DFT results

Crystal & Functional & Remark & Calculated Eg,ins [eV] \\
\hline
a-AlTaO4/single-layer WS2 heterojunction & dielectric-dependent PBE0 & a learned potential made the glass; this method failed its lab check & 6.361 \\
a-Sc0.8Ta0.2O1.24N0.31/Si3Ge heterojunction & dielectric-dependent PBE0 & a learned potential made the glass; this method failed its lab check & 4.624 \\
a-Al0.5Zr0.5O1.27N0.32/single-layer MoTe2 heterojunction & dielectric-dependent PBE0 & a learned potential made the glass; this method failed its lab check & 4.921 \\
a-Sr0.8Zr0.2O1.2/GaN heterojunction & dielectric-dependent PBE0 & a learned potential made the glass & 4.794 \\
a-B0.8Hf0.2O1.6/single-layer MoTe2 heterojunction & dielectric-dependent PBE0 & a learned potential made the glass; this method failed its lab check & 9.036 \\
a-Si0.8Sc0.2O1.63N0.18/single-layer WSe2 heterojunction & dielectric-dependent PBE0 & a learned potential made the glass; this method failed its lab check & 7.415 \\
a-Nd2O3/single-layer MoTe2 heterojunction & dielectric-dependent PBE0 & a learned potential made the glass; this method failed its lab check; 4f levels left out & 4.952 \\
amorphous Zn0.8La0.2O1.1 on GaN & dielectric-dependent PBE0 & a learned potential made the glass & 3.637 \\